Simulation summary

Calculations on the F<sub>i</sub><sup>0</sup> defect in Pb<sub>2</sub>SeTe (space group Pmmn) (relative to the pure elements, supercell of 32 atoms) with r²SCAN+rVV10+SOC (remark: doubtful: it includes the strain energy of another functional's geometry) yield a formation energy of -2.34 eV.
With LDA, we obtain for a neutral V vacancy in VMoF6 (space group R-3) (32-atom cell, from the pure elements) (remark: doubtful: it includes the strain energy of another functional's geometry) a formation energy of 2.33 eV.
With HSE06, we obtain for the Pd<sub>Y</sub><sup>0</sup> defect in Y<sub>2</sub>Pd<sub>2</sub>Ga<sub>3</sub> (space group C2/m) (relative to the pure elements, supercell of 28 atoms) (remark: doubtful: it includes the strain energy of another functional's geometry) a formation energy of 1.10 eV.
Calculations on the Vac<sub>Ag</sub><sup>0</sup> defect in wurtz-stannite AgCd<sub>2</sub>GaSe<sub>4</sub> (relative to the pure elements, supercell of 32 atoms) with r2SCAN yield a formation energy of 1.22 eV.
Calculations on the N<sub>C</sub><sup>0</sup> defect in Ti<sub>2</sub>TaC<sub>2</sub>N (space group P-3m1) (relative to the pure elements, supercell of 24 atoms) with SevenNet-0 (machine-learned potential) yield a formation energy of -1.38 eV.
With AM05, we obtain for a neutral Sr interstitial in Sr2CaPt8Pd (space group C2/m) (36-atom cell, from the pure elements) (remark: doubtful: it includes the strain energy of another functional's geometry) a formation energy of 1.07 eV.
With HSE06, we obtain for the C<sub>Si</sub><sup>0</sup> defect in Sc<sub>3</sub>SiC (space group Pm-3m) (relative to the pure elements, supercell of 35 atoms) (remark: doubtful: it includes the strain energy of another functional's geometry) a formation energy of 4.22 eV.
With PBEsol, we obtain for the Cd<sub>Hg</sub><sup>0</sup> defect (site 2 of 2) in CdHg<sub>2</sub>Zn<sub>3</sub>Te<sub>6</sub> (space group Cm) (relative to the pure elements, supercell of 36 atoms) a formation energy of -0.48 eV.
Calculations on a neutral Mg vacancy in MgRh2Si (space group Cmcm) (24-atom cell, from the pure elements) with HSE06 (remark: doubtful: it includes the strain energy of another functional's geometry) yield a formation energy of 2.98 eV.
Calculations on the Sc<sub>Co</sub><sup>0</sup> defect in C15 ScCo<sub>2</sub> (24-site supercell, μ_Sc at the Sc-rich limit) with PBEsol yield a formation energy of 0.77 eV.
Calculations on a neutral I vacancy (site 1 of 2) in PtBr2I2 (space group P-1) (30-atom cell, from the pure elements) with rVV10 yield a formation energy of 2.03 eV.
Calculations on the Vac<sub>Cu</sub><sup>0</sup> defect (site 1 of 2) in AuCu<sub>3</sub> (space group I4/mmm) (32-site supercell, μ_Cu at the Cu-rich limit) with PBEsol yield a formation energy of 1.01 eV.
Calculations on the Ge<sub>Sc</sub><sup>0</sup> defect in La<sub>2</sub>Sc<sub>2</sub>Ge<sub>2</sub>N (space group I4/mmm) (relative to the pure elements, supercell of 35 atoms) with r2SCAN yield a formation energy of 3.35 eV.
Calculations on the Vac<sub>Cu</sub><sup>0</sup> defect in Ba<sub>4</sub>Cu<sub>3</sub>O<sub>6</sub>Se (space group Im-3m) (relative to the pure elements, supercell of 28 atoms) with HSE06 (remark: doubtful: it includes the strain energy of another functional's geometry) yield a formation energy of 1.24 eV.
Calculations on a neutral Sc vacancy (site 1 of 2) in Sc3PdAg3O8 (space group C2/m) (30-atom cell, from the pure elements) with r²SCAN+rVV10 yield a formation energy of 12.75 eV.
With r2SCAN, we obtain for the Ni<sub>Mn</sub><sup>0</sup> defect (next to 4 Co and 4 Ni) in Mn<sub>4</sub>Co<sub>3</sub>Ni (space group P4/mmm) (relative to the pure elements, supercell of 32 atoms) a formation energy of 0.73 eV.
With AM05, we obtain for a neutral In vacancy (site 3 of 3) in In6AlP7 (space group Cm) (28-atom cell, from the pure elements) (remark: doubtful: it includes the strain energy of another functional's geometry) a formation energy of 4.19 eV.
Calculations on the Se<sub>Pb</sub><sup>0</sup> defect (next to 3 S and 3 Te) in Pb<sub>8</sub>S<sub>3</sub>SeTe<sub>4</sub> (space group R-3m) (relative to the pure elements, supercell of 32 atoms) with LDA (remark: doubtful: it includes the strain energy of another functional's geometry) yield a formation energy of 1.96 eV.
With HSE06, we obtain for a neutral Ga vacancy in BaGa2B2O7 (space group Cmcm) (24-atom cell, from the pure elements) (remark: doubtful: it includes the strain energy of another functional's geometry) a formation energy of 10.54 eV.
With LDA, we obtain for the Vac<sub>Mg</sub><sup>0</sup> defect in MgScIr<sub>4</sub>Ga<sub>2</sub> (space group P4/mmm) (relative to the pure elements, supercell of 32 atoms) (remark: doubtful: it includes the strain energy of another functional's geometry) a formation energy of 3.22 eV.
Calculations on a neutral Sc vacancy (6-fold site) in Sc3GeN2 (space group P63/mmc) (36-atom cell, from the pure elements) with r2SCAN yield a formation energy of 4.57 eV.
Calculations on the Vac<sub>Ag</sub><sup>0</sup> defect (site 3 of 4) in Ag<sub>9</sub>Zn<sub>2</sub>Al (space group P4/mmm) (relative to the pure elements, supercell of 24 atoms) with PBEsol yield a formation energy of 0.81 eV.
With WC, we obtain for the Zr<sub>Ga</sub><sup>0</sup> defect in ZrRuCoGa (space group F-43m) (relative to the pure elements, supercell of 32 atoms) (remark: doubtful: it includes the strain energy of another functional's geometry) a formation energy of 0.59 eV.
Calculations on the Vac<sub>Sb</sub><sup>0</sup> defect (2-fold site) in Sb<sub>2</sub>SeTe<sub>2</sub> (space group Pnma) (relative to the pure elements, supercell of 40 atoms) with HSE06 (remark: doubtful: it includes the strain energy of another functional's geometry) yield a formation energy of 2.10 eV.
With PET-OMat-S (machine-learned potential), we obtain for a neutral Al vacancy (site 3 of 3) in Sc4Al3N7 (space group Cm) (42-atom cell, from the pure elements) a formation energy of 7.02 eV.
With r2SCAN, we obtain for the Vac<sub>Ce</sub><sup>0</sup> defect in CeNi<sub>2</sub>Al<sub>3</sub> (space group P6/mmm) (relative to the pure elements, supercell of 36 atoms) a formation energy of 4.93 eV.
Calculations on the Vac<sub>Ti</sub><sup>0</sup> defect (5-fold site) in Zr<sub>5</sub>Ti<sub>5</sub>Ge<sub>6</sub> (space group Amm2) (relative to the pure elements, supercell of 32 atoms) with HSE06 (remark: doubtful: it includes the strain energy of another functional's geometry) yield a formation energy of 3.09 eV.
With r2SCAN, we obtain for the H<sub>i</sub><sup>0</sup> defect in Ag<sub>2</sub>Te<sub>2</sub>Se (space group P-1) (relative to the pure elements, supercell of 30 atoms) (remark: doubtful: it includes the strain energy of another functional's geometry) a formation energy of 0.64 eV.
With BEEF-vdW, we obtain for the Ge<sub>i</sub><sup>0</sup> defect in SnGe<sub>8</sub>C (space group Cm) (relative to the pure elements, supercell of 30 atoms) (remark: doubtful: it includes the strain energy of another functional's geometry) a formation energy of -0.06 eV.
Calculations on the Vac<sub>P</sub><sup>0</sup> defect (site 1 of 5) in In<sub>3</sub>Ga<sub>5</sub>P<sub>5</sub>As<sub>3</sub> (space group Pmm2) (relative to the pure elements, supercell of 32 atoms) with r2SCAN yield a formation energy of 3.02 eV.
With r2SCAN, we obtain for the Ar<sub>i</sub><sup>0</sup> defect in Sc<sub>8</sub>CS<sub>4</sub> (space group R-3m) (relative to the pure elements, supercell of 26 atoms) a formation energy of 4.09 eV.
With vdW-DF-C09, we obtain for the Vac<sub>Sr</sub><sup>0</sup> defect (14-fold site) in Sr<sub>3</sub>Ag<sub>2</sub> (space group R-3) (30-site supercell, μ_Ag at the Ag-rich limit) (remark: doubtful: it includes the strain energy of another functional's geometry) a formation energy of 1.70 eV.